[TM] Ti2WNi in Fm-3m, +1.5% uniaxial strain along [001]: density of states within about 0.2 eV of the Fermi energy = 0.498 states/eV per atom, avg. Fermi velocity vF = 3.032 10⁵ m/s, strain energy per atom = 1.853 meV/atom, longitudinal stress in uniaxial tension (+) or compression (−) = 2.911 GPa
[r2SCAN] V-Rh-Ni compound VRh2Ni in P4/mmm, on the lattice of TiRh2Ni (remark: doubtful): density of states within about 0.2 eV of the Fermi energy = 0.580 states/eV per atom, avg. Fermi velocity vF = 3.573 10⁵ m/s, electron spin polarization in an energy window around EF = -50.63 %, highest spin magnetic moment among all atomic sites = 0.700 μ_B
[SCAN] Fe-Co-Ni compound FeCoNi2 in P4/mmm, -2% biaxial strain in the (001) plane: density of states within about 0.2 eV of the Fermi energy = 0.486 states/eV per atom, avg. Fermi velocity vF = 4.646 10⁵ m/s, electron spin polarization in an energy window around EF = -42.36 %, highest spin magnetic moment among all atomic sites = 2.968 μ_B
[LDA] CoNiB2 in Amm2: density of states within about 0.2 eV of the Fermi energy = 0.515 states/eV per atom, avg. Fermi velocity vF = 3.277 10⁵ m/s
[LDA] Zr-Ta-Mo compound ZrTa2Mo in P4/mmm: density of states within about 0.2 eV of the Fermi energy = 1.163 states/eV per atom, avg. Fermi velocity vF = 4.246 10⁵ m/s
[OFR2] ScZr3N in Pm-3m: density of states within about 0.2 eV of the Fermi energy = 0.922 states/eV per atom
[r2SCAN] NiCu2Al in P4/mmm: density of states within about 0.2 eV of the Fermi energy = 0.444 states/eV per atom, avg. Fermi velocity vF = 5.724 10⁵ m/s, G_VRH = 64.84 GPa, VRH-averaged elastic modulus E = 172.3 GPa, second-order elastic constant C11 = 205.1 GPa, second-order elastic constant C12 = 163.3 GPa
[PBEsol] Mg-Ga-Al compound Mg2GaAl2 in P2/m: density of states within about 0.2 eV of the Fermi energy = 0.393 states/eV per atom, polarization-averaged intraband plasma energy = 9.117 eV, ρ0λ averaged over transport directions = 7.481 10⁻¹⁶ Ω m²
[SG4] Ta-Ti-W compound TaTiW2 in P2/m: density of states within about 0.2 eV of the Fermi energy = 1.116 states/eV per atom, avg. Fermi velocity vF = 3.904 10⁵ m/s
[PBEsol] MoNi3 in Pmmm, on the lattice of MoPt3: density of states within about 0.2 eV of the Fermi energy = 1.471 states/eV per atom, avg. Fermi velocity vF = 2.348 10⁵ m/s, polarization-averaged intraband plasma energy = 4.420 eV, ρ0λ averaged over transport directions = 8.103 10⁻¹⁶ Ω m²
[r2SCAN] Zn-Pt-Cu compound Zn2Pt5Cu in I4/mmm, on the lattice of Mg2Pt5Cu (remark: doubtful): density of states within about 0.2 eV of the Fermi energy = 0.574 states/eV per atom
[AM05] In2Al2N3As in Pm: density of states within about 0.2 eV of the Fermi energy = 0.120 states/eV per atom
[HSE06] Ta2V2CN in Pm: density of states within about 0.2 eV of the Fermi energy = 0.410 states/eV per atom
[WC] Nb-Ga compound NbGa in Cmmm: density of states within about 0.2 eV of the Fermi energy = 0.452 states/eV per atom, avg. Fermi velocity vF = 5.355 10⁵ m/s, polarization-averaged intraband plasma energy = 5.569 eV, ρ0λ averaged over transport directions = 10.79 10⁻¹⁶ Ω m²
[PBEsol+SOC] Zr2IrCo3 in R-3m: density of states within about 0.2 eV of the Fermi energy = 1.192 states/eV per atom
[optB88-vdW] fluorite-type LuH2 in Fm-3m: density of states within about 0.2 eV of the Fermi energy = 0.197 states/eV per atom, avg. Fermi velocity vF = 7.056 10⁵ m/s